First-principles data

## gallium mononitride (GaN) in No. 186, wurtzite phase, (0001) biaxial tension, equal in-plane strains, zero stress normal to the plane
r²SCAN results
through-thickness strain at 0.8% equibiaxial strain: -0.4 %
through-thickness strain at 2% equibiaxial strain: -1.0 %
through-thickness strain at 4% equibiaxial strain: -1.9 %
through-thickness strain at 6% equibiaxial strain: -2.8 %
through-thickness strain at 8% equibiaxial strain: -3.8 %
through-thickness strain at 10% equibiaxial strain: -4.9 %

## SiH$_4$ on clean Si(100)-p(2×2) with buckled dimers, coverage 0.85 per nm², reacted: split into SiH3 (on Si) and H (on Si), 1 Si-H bond opened
ωB97M-V//r2SCAN+rVV10 results
remark: the same calculation in r2SCAN+rVV10 missed its lab check; other products may be lower
reactive adsorption energy relative to the gas-phase molecule (negative = exothermic): -1.85 eV

## dissociative electron attachment to gas-phase TaCl$_4$I yielding TaCl$_3$I⁻ + Cl
ωB97M-V//ωB97X-D3(BJ) results
remark: not checked against measurements
thermochemical threshold E$_{th}$(0 K): 1.32 eV

## clean Al-terminated AuAl(001) surface (P21/m), cut with its top layer 1.02 Å above the next (Au) layer, primitive surface cell, cell with β = 92°
r²SCAN results
remark: not checked against measurements
probability of electron reflection into another band: 0.28

## B-ditantalum pentoxide in No. 15, vanadium substituting for Ta
r²SCAN results
local magnetic moment on the V atom in charge state -3, within its PAW sphere: 2.25 Bohr magnetons

## α-quartz SiO2 in P3221, P on Si's site next to interstitial H, charge +1, spin 1/2, about C1 symmetry, nucleus: O with 2 Si at 1.61 to 1.63 Å, 2.85 Å from the atom with the most spin
r2SCAN on HSE06 geometries results
remark: this charge is never the stable one; in a test radical the isotropic part was over 25% off the all-electron value
isotropic ¹⁷O hyperfine constant A$_{iso}$: -6.40 MHz
¹⁷O dipolar hyperfine coupling T (A∥ = a$_{iso}$ + 2T): -2.32 MHz

## CCNH$_2$* → CNH$_2$* + C* on Co(0001)
harmonic transition-state theory on RPBE//rev-vdW-DF2 results
log10 k$_{fwd}$ (s⁻¹) at 200 °C: 1.5
log10 k$_{fwd}$ (s⁻¹) at 300 °C: 3.5
log10 k$_{fwd}$ (s⁻¹) at 400 °C: 4.8
log10 of the reverse reaction rate per site in s⁻¹ at unit coverages and 300 °C: 5.7

## SiF$_2$ on clean NiSi(010) (Pnma setting, b the shortest axis), coverage 0.89 per nm², reacted: split into SiF (on Ni and Si) and F (on Si), 1 Si-F bond opened
vdW-DF2 results
remark: not checked against measurements; the thin slab distorts; the surface is metastable, as it has a lower form; other products may be lower
reactive adsorption energy relative to the gas-phase molecule (negative = exothermic): -1.70 eV

## clean Si(001)-2×1, with its top layer of Ge, reaction Si2H6(g) → Si2H5* + H* (dissociative adsorption) at the two atoms of one dimer (bare Ge and bare Ge), 2.36 nm² cell
transition-state theory on HSE06-D3(BJ)//r2SCAN+rVV10 results
remark: r2SCAN+rVV10 missed its lab check on barriers
lg(k/s⁻¹), adsorbed state → TS, at 800 °C: 9.4
lg(k/s⁻¹), adsorbed state → TS, at 1000 °C: 9.8

## the gas-phase reaction SiCl3(CH2CH2CH3) + Si(OSiH3)3 → SiCl2(CH2CH2CH3) + SiCl(OSiH3)3, second reactant: a molecular model of an E′ centre, which is a threefold Si with an unpaired electron; surface modeled: silica
r2SCAN-D4//ωB97X-D3(BJ) results
remark: not checked against measurements
reaction enthalpy ΔH$_r$ (298 K): -29.4 kJ/mol

## SnO$_2$:Br (P42/mnm, 3.12% of the O sublattice, [Br] = 1.7×10²¹ cm⁻³), periodic array of neutral dopants, at the undoped r2SCAN lattice, site symmetry m, no spin-orbit coupling
TASK on r2SCAN geometries results
remark: not checked against measurements; another form is close in energy, and other methods may prefer it
number of free electrons per dopant atom: 1

## H$_2$S on the rutile GeO$_2$ (110) surface, bare, coverage 0.93 per nm², reacted: split into SH (on Ge) and H (on O), 1 S-H bond opened
RPBE-D3//r2SCAN+rVV10 results
remark: not checked against measurements; depends on the slab's thickness
reactive adsorption energy relative to the gas-phase molecule (negative = exothermic): -1.28 eV